Computed values

Mg6Co2In (space group Immm) was studied in r2SCAN, where its Co 3d PDOS at EF (states/eV/Co atom) equals 0.68, its In 5s PDOS at EF (states/eV/In atom) equals 0.045 and its In 5p PDOS at EF (states/eV/In atom) equals 0.59.
Sr2In5Sn (space group No. 107) was studied in r2SCAN, where its Sr 4d PDOS at EF (states/eV/Sr atom) equals 0.39, its In 5s PDOS at EF (states/eV/In atom) equals 0.046, its In 5p PDOS at EF (states/eV/In atom) equals 0.30, its Sn 5s PDOS at EF (states/eV/Sn atom) equals 0.020 and its Sn 5p PDOS at EF (states/eV/Sn atom) equals 0.16.
Within r2SCAN, InAl5 (space group No. 12) is found to have an In 5s PDOS at EF (states/eV/In atom) of 0.10, an In 5p PDOS at EF (states/eV/In atom) of 0.24 and an Al 3p PDOS at EF (states/eV/Al atom) of 0.24.
Sc12RhIn3 (space group No. 123) was studied in r2SCAN, where its Sc 3d PDOS at EF (states/eV/Sc atom) equals 0.82, its Rh 4d PDOS at EF (states/eV/Rh atom) equals 0.28, its In 5s PDOS at EF (states/eV/In atom) equals 0.008 and its In 5p PDOS at EF (states/eV/In atom) equals 0.25.
TiV2Cr (space group P4/mmm) was studied in r2SCAN, where its Ti 3d PDOS at EF (states/eV/Ti atom) equals 1.16, its V 3d PDOS at EF (states/eV/V atom) equals 1.16 and its Cr 3d PDOS at EF (states/eV/Cr atom) equals 0.59.
Within r2SCAN, SrBiO3 (space group No. 167) is found to have a Sr 4d PDOS at EF (states/eV/Sr atom) of 0.013, a Bi 6s PDOS at EF (states/eV/Bi atom) of 0.24, a Bi 6p PDOS at EF (states/eV/Bi atom) of 0.049 and an O 2p PDOS at EF (states/eV/O atom) of 0.18.
Within r2SCAN, Ni14PtAu (space group No. 38) is found to have a Ni 3d PDOS at EF (states/eV/Ni atom) of 0.84, a Pt 5d PDOS at EF (states/eV/Pt atom) of 0.47 and an Au 5d PDOS at EF (states/eV/Au atom) of 0.19.
Within r2SCAN, TaNb2W (space group No. 10) is found to have a Ta 5d PDOS at EF (states/eV/Ta atom) of 1.00, a Nb 4d PDOS at EF (states/eV/Nb atom) of 0.95 and a W 5d PDOS at EF (states/eV/W atom) of 0.62.
CaWB4 (space group Pbam) was studied in r2SCAN, where its Ca 3d PDOS at EF (states/eV/Ca atom) equals 0.061, its W 5d PDOS at EF (states/eV/W atom) equals 0.23 and its B 2p PDOS at EF (states/eV/B atom) equals 0.038.
Within r2SCAN, Hf3Al (space group No. 194) is found to have a Hf 5d PDOS at EF (states/eV/Hf atom) of 0.59 and an Al 3p PDOS at EF (states/eV/Al atom) of 0.14.
CrFe7Al4 (space group No. 164) was studied in r2SCAN, where its Cr 3d PDOS at EF (states/eV/Cr atom) equals 0.90, its Fe 3d PDOS at EF (states/eV/Fe atom) equals 0.56 and its Al 3p PDOS at EF (states/eV/Al atom) equals 0.16.
CaHf2P3 (space group P-3m1) was studied in r2SCAN, where its Ca 3d PDOS at EF (states/eV/Ca atom) equals 0.085, its Hf 5d PDOS at EF (states/eV/Hf atom) equals 0.45 and its P 3p PDOS at EF (states/eV/P atom) equals 0.10.
Ba8InGa2 (space group No. 44) was studied in r2SCAN, where its Ba 5d PDOS at EF (states/eV/Ba atom) equals 0.47, its In 5s PDOS at EF (states/eV/In atom) equals 0.008, its In 5p PDOS at EF (states/eV/In atom) equals 0.63, its Ga 4s PDOS at EF (states/eV/Ga atom) equals 0.016 and its Ga 4p PDOS at EF (states/eV/Ga atom) equals 0.92.
Mn3B2 (space group No. 127) was studied in r2SCAN, where its Mn 3d PDOS at EF (states/eV/Mn atom) equals 0.84 and its B 2p PDOS at EF (states/eV/B atom) equals 0.12.
Mn2SiB2 (space group Cmmm) was studied in r2SCAN, where its Mn 3d PDOS at EF (states/eV/Mn atom) equals 0.32, its Si 3p PDOS at EF (states/eV/Si atom) equals 0.066 and its B 2p PDOS at EF (states/eV/B atom) equals 0.045.
Within r2SCAN, Ba2PtAu (space group No. 38) is found to have a Ba 5d PDOS at EF (states/eV/Ba atom) of 0.67, a Pt 5d PDOS at EF (states/eV/Pt atom) of 0.11 and an Au 5d PDOS at EF (states/eV/Au atom) of 0.033.